Calculated properties

We ran r2SCAN on ScTiSnC [P-3m1] and found that its mean Bader basin volume (Sc) is 10.7 Å³, its mean Bader basin volume (Ti) is 10.2 Å³, its mean Bader basin volume (Sn) is 29.2 Å³ and its mean Bader basin volume (C) is 15.8 Å³.
When ordered SrBr0.5Cl1.5 [Amm2] is calculated with r2SCAN+rVV10, the mean Bader basin volume (Sr) is 19.2 Å³, the mean Bader basin volume (Br) is 46.0 Å³ and the mean Bader basin volume (Cl) is 38.8 Å³.
When Pd4Ga3Si [R3] is calculated with r2SCAN, the mean Bader basin volume (Pd) is 16.7 Å³, the mean Bader basin volume (Ga) is 12.3 Å³ and the mean Bader basin volume (Si) is 12.7 Å³.
We ran r2SCAN+U on olivine MnPO4 and found that its mean Bader basin volume (Mn) is 8.5 Å³, its mean Bader basin volume (P) is 2.7 Å³ and its mean Bader basin volume (O) is 14.5 Å³.
When Sr(BF4)3 [P63/m] is calculated with r2SCAN, the mean Bader basin volume (Sr) is 16.1 Å³, the mean Bader basin volume (B) is 1.0 Å³ and the mean Bader basin volume (F) is 15.4 Å³.
When PbSe2 [I4/mcm] is calculated with r2SCAN+rVV10, the mean Bader basin volume (Pb) is 24.4 Å³ and the mean Bader basin volume (Se) is 27.9 Å³.
When Fr2YInBr6 [Fm-3m] is calculated with r2SCAN+rVV10, the mean Bader basin volume (Fr) is 49.1 Å³, the mean Bader basin volume (Y) is 14.4 Å³, the mean Bader basin volume (In) is 27.4 Å³ and the mean Bader basin volume (Br) is 43.2 Å³.
We ran r2SCAN+rVV10 on CuIn3P2Te2 [P-4m2] and found that its mean Bader basin volume (Cu) is 16.8 Å³, its mean Bader basin volume (In) is 22.6 Å³, its mean Bader basin volume (P) is 30.4 Å³ and its mean Bader basin volume (Te) is 37.6 Å³.
We ran r2SCAN on Cs4RbReO6 [C2/m] and found that its mean Bader basin volume (Cs) is 32.5 Å³, its mean Bader basin volume (Rb) is 26.4 Å³, its mean Bader basin volume (Re) is 8.9 Å³ and its mean Bader basin volume (O) is 15.2 Å³.
When Y5Pd2Al [I4/mcm] is calculated with r2SCAN, the mean Bader basin volume (Y) is 19.5 Å³, the mean Bader basin volume (Pd) is 31.7 Å³ and the mean Bader basin volume (Al) is 42.3 Å³.
We ran r2SCAN+U on CrP4O12 [P21] and found that its mean Bader basin volume (Cr) is 6.8 Å³, its mean Bader basin volume (P) is 2.9 Å³ and its mean Bader basin volume (O) is 16.3 Å³.
When Ba3TiO5 [I4/mcm] is calculated with r2SCAN, the mean Bader basin volume (Ba) is 23.6 Å³, the mean Bader basin volume (Ti) is 8.1 Å³ and the mean Bader basin volume (O) is 16.0 Å³.
When Li2SrCeF8 [I-4] is calculated with r2SCAN, the mean Bader basin volume (Li) is 3.2 Å³, the mean Bader basin volume (Sr) is 15.8 Å³, the mean Bader basin volume (Ce) is 14.4 Å³ and the mean Bader basin volume (F) is 15.1 Å³.
When CsRuInH6 [P312] is calculated with r2SCAN, the mean Bader basin volume (Cs) is 40.4 Å³, the mean Bader basin volume (Ru) is 17.1 Å³, the mean Bader basin volume (In) is 18.9 Å³ and the mean Bader basin volume (H) is 8.7 Å³.
We ran r2SCAN+rVV10 on C4H5N3 [C2/c] and found that its mean Bader basin volume (C) is 8.4 Å³, its mean Bader basin volume (H) is 5.0 Å³ and its mean Bader basin volume (N) is 15.3 Å³.
When CaHfNi4Si4 [P4/mmm] is calculated with r2SCAN, the mean Bader basin volume (Ca) is 12.1 Å³, the mean Bader basin volume (Hf) is 13.9 Å³, the mean Bader basin volume (Ni) is 13.7 Å³ and the mean Bader basin volume (Si) is 15.3 Å³.
We ran r2SCAN on Ca2Pd2Pt4P [I4/mmm] and found that its mean Bader basin volume (Ca) is 11.9 Å³, its mean Bader basin volume (Pd) is 18.3 Å³, its mean Bader basin volume (Pt) is 21.2 Å³ and its mean Bader basin volume (P) is 10.9 Å³.
We ran r2SCAN+rVV10 on GdYbSe3 [Cmcm] and found that its mean Bader basin volume (Gd) is 17.5 Å³, its mean Bader basin volume (Yb) is 15.0 Å³ and its mean Bader basin volume (Se) is 31.5 Å³.
We ran r2SCAN on HfIrGe [P-62m] and found that its mean Bader basin volume (Hf) is 13.3 Å³, its mean Bader basin volume (Ir) is 20.4 Å³ and its mean Bader basin volume (Ge) is 15.4 Å³.
When Mg3Zr2Ga3 [Pmmm] is calculated with r2SCAN, the mean Bader basin volume (Mg) is 8.4 Å³, the mean Bader basin volume (Zr) is 20.6 Å³ and the mean Bader basin volume (Ga) is 27.5 Å³.
When Cu3Cr4S8 [R3m] is calculated with r2SCAN, the mean Bader basin volume (Cu) is 13.4 Å³, the mean Bader basin volume (Cr) is 9.6 Å³ and the mean Bader basin volume (S) is 22.1 Å³.
When CuMn4S8 [F-43m] is calculated with r2SCAN, the mean Bader basin volume (Cu) is 13.4 Å³, the mean Bader basin volume (Mn) is 9.3 Å³ and the mean Bader basin volume (S) is 22.8 Å³.
When YZn8 [I4/mmm] is calculated with r2SCAN, the mean Bader basin volume (Y) is 15.4 Å³ and the mean Bader basin volume (Zn) is 16.2 Å³.
When NaV3Br8 [R-3m] is calculated with r2SCAN+U+rVV10, the mean Bader basin volume (Na) is 8.3 Å³, the mean Bader basin volume (V) is 11.6 Å³ and the mean Bader basin volume (Br) is 33.9 Å³.
We ran r2SCAN+rVV10 on Li2Po [Fm-3m] and found that its mean Bader basin volume (Li) is 4.2 Å³ and its mean Bader basin volume (Po) is 65.9 Å³.
We ran r2SCAN on CaZnOS [Cmc21] and found that its mean Bader basin volume (Ca) is 12.9 Å³, its mean Bader basin volume (Zn) is 12.2 Å³, its mean Bader basin volume (O) is 15.8 Å³ and its mean Bader basin volume (S) is 29.5 Å³.
We ran r2SCAN on Sc2SbSe [Pnma] and found that its mean Bader basin volume (Sc) is 12.0 Å³, its mean Bader basin volume (Sb) is 39.7 Å³ and its mean Bader basin volume (Se) is 29.9 Å³.
When MgCdMnCl6 [P42nm] is calculated with r2SCAN+U, the mean Bader basin volume (Mg) is 5.6 Å³, the mean Bader basin volume (Cd) is 15.9 Å³, the mean Bader basin volume (Mn) is 11.5 Å³ and the mean Bader basin volume (Cl) is 29.6 Å³.
When K2Be3Se4 [P2/c] is calculated with r2SCAN, the mean Bader basin volume (K) is 20.9 Å³, the mean Bader basin volume (Be) is 2.4 Å³ and the mean Bader basin volume (Se) is 36.8 Å³.
We ran r2SCAN+rVV10 on hydrophilite (CaCl2) and found that its mean Bader basin volume (Ca) is 13.2 Å³ and its mean Bader basin volume (Cl) is 34.2 Å³.
When Mg5Ag2Ga12 [C2/m] is calculated with r2SCAN, the mean Bader basin volume (Mg) is 6.9 Å³, the mean Bader basin volume (Ag) is 20.4 Å³ and the mean Bader basin volume (Ga) is 22.9 Å³.
When Cs3LaAc2Te6 [C2/m] is calculated with r2SCAN+rVV10, the mean Bader basin volume (Cs) is 41.6 Å³, the mean Bader basin volume (La) is 24.3 Å³, the mean Bader basin volume (Ac) is 27.9 Å³ and the mean Bader basin volume (Te) is 54.8 Å³.